Y4Ga4O11 [P1] by r²SCAN+rVV10 -> magnetic moment per atom 0.0 μB per atom
B6Ta4Ti [Cmmm], (081) surface by r²SCAN -> WF 4.7 eV
N3Sc2Ti [Immm] by anisotropic Eliashberg theory in r²SCAN -> r2SCAN superconducting critical temperature from the anisotropic Eliashberg equations with any spin–orbit coupling (SOC) correction applied 0.9 K
Ti8O13 [R-3] by Boltzmann equation in r²SCAN -> r2SCAN BTE coherent share of κ_lat at 300 K 26.81 %, κ_ph anisotropy ratio (max/min, 300 K, r2SCAN-BTE) 1.13, lattice thermal conductivity along the least conductive direction at 300 K (BTE, r2SCAN) 2.48 W m-1 K-1, mean relative spectral width of the phonon modes at 300 K from Boltzmann transport theory at the r²SCAN level 4.46 %, average lattice thermal conductivity at 300 K (r2SCAN) 2.59 W m-1 K-1
Al2O12Sn4 [P-1] by r²SCAN+rVV10 -> theoretical direct gap E_g^dir 2.29 eV
CaMg2P2 [P-3m1], (0001) surface by r²SCAN -> surface formation energy 0.8 J/m^2
O8Sr3Ta2 [R-3m] by r²SCAN -> magnetic moment per atom 0.0 μB per atom
Ca2La2MgTi3O12 [P1] by r²SCAN+rVV10 -> bulk elastic modulus 171 GPa
Bi2S2Se [R-3m] by HSE06+D3 -> theoretical direct gap E_g^dir 1.23 eV, ρ 7.23 g/cm3, E_compound − E_competing phases 52 meV atom⁻¹
Cu3Au-type Au3Li by r²SCAN -> bulk elastic modulus 114 GPa
BaZr4(AsO4)6 [R-3] by r²SCAN -> V/N 16 Å³ per atom
Mg2SeTe [R3m] by HSE06 -> theoretical direct gap E_g^dir 2.61 eV
Ga4O8Ti [C2/m] by r²SCANh -> magnetic moment per atom 0.0 μB per atom
galena (lead sulfide) [Fm-3m] by r²SCAN -> electron-phonon coupling strength calculated with r2SCAN at a hole concentration of 0.05 per atom 0.51, Allen–Dynes log-average phonon frequency (0.05 holes/atom, r2SCAN) 12.4 meV, r2SCAN superconducting transition temperature from anisotropic theory with 0.05 holes per atom 2.1 K, superconducting T_c at 0.05 holes/atom (r2SCAN) 1.8 K
orthorhombic dimolybdenum carbide by phonons alone in r²SCAN, at 300 K -> r2SCAN electron mean free path at 300 K, including any spin-orbit correction 3.4 nm, r2SCAN electron-phonon resistivity at 300 K, SOC-corrected where applicable 34.51 μΩ-cm
MgGa2SnN4 [Pmn21], (210) surface by r²SCAN -> surface formation energy 1.7 J/m^2
Ti4SnN3 [P63/mmc] by r²SCAN+DMFT at 600 K with no U on the anions, paramagnetic, from the conductivity under 0.5 eV -> DMFT plasma energy from the partial conductivity sum rule with a cutoff of 0.5 eV 4.52 eV
K3O8V3 [P-3m1], (0001) surface by r²SCAN -> valence band maximum below the vacuum level 4.1 eV
CrO6TeY [P-31c] by r²SCAN -> maximum local magnetic moment 2.39 μ_B, μ_0M_s 0.00 T, magnetic energy difference ΔE = E_other − E_FM (lowest-energy other order) -8 meV per magnetic atom
HfZr2N3 [P-3m1], spin-orbit: if heavy by Ziman's formula (on r²SCAN's electron-phonon coupling, with PBEsol's spin-orbit correction) -> (1/ρ)(dρ/dT) of the phonon-limited resistivity at 300 K in r2SCAN with any SOC correction 0.415 % per K
Li2MnGeO4 [Pmn21] by r²SCAN+U -> Debye average elastic wave velocity (v_m) 3.64 km/s, maximum speed of sound in any direction 6.99 km/s, minimum sound velocity over all directions 2.97 km/s, acoustic impedance Z (polycrystal) 23.4 MRayl, Cahill–Watson–Pohl κ_L,min at T = 300 K 1.18 W m-1 K-1
Ba4Bi3O12Sr [Im-3m] by r²SCAN -> ΔH_f -2.1 eV atom⁻¹
BaCa2O5Rh [Immm] by PBEsol+U, on the structure from r²SCAN -> optical dielectric constant 15.33
Al2BNi6 [Fm-3m] by r²SCAN -> magnetic moment per atom 0.0 μB per atom
Ag2CdMg [Fm-3m], (331) surface by r²SCAN (remark: perhaps lowered by a distortion) -> surface formation energy 1.0 J/m^2
V3MoO6 [R32] by r²SCAN -> shear modulus of elasticity 61 GPa, Young modulus 168 GPa
NbSiY [P4/nmm] by r²SCAN -> ρ 5.57 g/cm3, E_compound − E_competing phases -36 meV atom⁻¹, E_coh 5.79 eV atom⁻¹, N(E_F) 0.35 per eV per atom
orthorhombic calcium titanate [Pnma], (121) surface by r²SCAN+rVV10 -> surface formation energy 1.4 J/m^2
Ca2Ge3O8 [C2/m] by r²SCAN -> lattice contribution to the thermal conductivity along a at 300 K (Boltzmann transport, r2SCAN functional) 7.33 W m-1 K-1, κ_L along b at 300 K (r2SCAN, phonon BTE) 6.06 W m-1 K-1, κ_ph ∥ c (300 K, BTE, r2SCAN) 9.94 W m-1 K-1, phonon mean-free-path at a normalised accumulated thermal conductivity of 0.5 at 300 K (Peierls–Boltzmann equation, r²SCAN) 42.2 nm, mean κ_lat at 300 K with no phonon–isotope scattering (r2SCAN phonon BTE) 7.62 W m-1 K-1, r2SCAN BTE 4ph share of heat-carrying phonon scattering at T = 300 K 6.9 %
Hf2NZr [P63/mmc], (0001) surface by r²SCAN -> surface formation energy 1.9 J/m^2
CGaNbSc [P-6m2] by r²SCAN -> ρ 5.90 g/cm3, E_compound − E_competing phases 39 meV atom⁻¹, E_coh 5.90 eV atom⁻¹, N(E_F) 0.32 per eV per atom
Cd4S3Te [R3m] by r²SCAN -> ρ 5.06 g/cm3, E_compound − E_competing phases 40 meV atom⁻¹, E_coh 2.64 eV atom⁻¹